Simulation summary

Cu₃VTe₄ [P-43m] was studied in Boltzmann equation in r²SCAN, where its share of the lattice thermal conductivity that is tunnelling between modes at 300 K by the Boltzmann equation in r2SCAN equals 0.78 %, its ratio of the best direction's lattice thermal conductivity to the worst's at 300 K by the Boltzmann equation in r2SCAN equals 1.00, its lattice thermal conductivity in its worst direction at 300 K by the Boltzmann equation in r2SCAN equals 6.37 W/(m K), its mean width of the phonons, as a share of their frequency, at 300 K by the Boltzmann equation in r2SCAN equals 0.79 % and its mean lattice thermal conductivity at 300 K by the Boltzmann equation in r2SCAN equals 6.37 W/(m K).

Within r²SCAN, AgAlS₂ [P3m1] is found to have a density of 4.50 g/cm³, an energy above competing phases of 74 meV/atom and a cohesive energy of 3.93 eV/atom. Experimentally, AgAlS2 (chalcopyrite, I-42d) has a density of 3.94 g/cm³.